Simulation summary

Crystal & Space group & System & Theory & Remark & Result \\
\hline
trigonal CsScCdBr$_6$ & P312, no. 149 & neutral Br-site vacancy, 27 atoms/cell & MS2 & - & total spin magnetic moment of the cell 1 Bohr magnetons; maximum local spin moment 0.524 Bohr magnetons \\
(010) monoclinic Mg$_2$Cd$_2$STe$_3$ surface & Cm, no. 8 & film 11.1 angstroms in thickness & r2SCAN+D4 & - & ionization potential 5.85 eV \\
monoclinic SnSi$_2$Se$_6$ & C2/c, no. 15 & - & HSE06 & - & ρ 4.221 g cm⁻³; mean NN distance 2.301 angstrom; lattice constant a 13.47 angstrom; b 13.65 angstrom; lattice constant c 6.195 angstrom; angle β between the conventional lattice vectors a and c 116.4 degrees \\
tetragonal LaRhGa$_6$ & P4/mmm, no. 123 & - & rev-vdW-DF2 & - & N(E) within ~0.4 eV of E$_F$ 0.321 states/eV per atom \\
KLi2Sb & Pmmn & - & PBEsol & - & transverse acoustic velocity v$_T$ in polycrystalline form 2.081 km s⁻¹; elastic Debye temperature θ$_D$ 229.2 K \\
(100) tetragonal CaRuCoSi$_2$ surface & I$\bar{4}$m2, no. 119 & film 6.0 angstroms in thickness & WC & - & calculated energy gap 0.00 eV \\
tetragonal Co$_3$Pt$_2$Pd$_2$Ni & P$\bar{4}$m2, no. 115 & - & r2SCAN+rVV10 & - & N(E) within ~0.4 eV of E$_F$ 0.869 states/eV per atom; spin polarization P close to the Fermi level -67.52 %; maximum local spin moment 2.222 Bohr magnetons \\
Sr2PbSnO6 & P21/c & - & HISS & - & electron effective mass 0.38 m₀ \\
hexagonal Ru$_3$Co & P$\bar{6}$m2, no. 187 & neutral Ru-site vacancy (next to 12 Ru), 36 atoms/cell & r2SCAN & - & N(E) within ~0.4 eV of E$_F$ 0.896 states/eV per atom; spin polarization P close to the Fermi level -11.84 %; maximum local spin moment 1.879 Bohr magnetons \\
monoclinic UCu$_2$P$_2$O$_{10}$ & C2/m, no. 12 & neutral interstitial H atom, 30 atoms/cell & rVV10+U & doubtful & total spin magnetic moment of the cell 0.029 Bohr magnetons; maximum local spin moment 0.541 Bohr magnetons \\
orthorhombic NbMo$_5$PtAg & Pmm2, no. 25 & - & HISS & - & N(E) within ~0.4 eV of E$_F$ 0.690 states/eV per atom \\
(010) monoclinic CoCrP$_2$ surface & P2$_1$/m, no. 11 & film 6.1 angstroms in thickness & LDA & - & work function 4.79 eV \\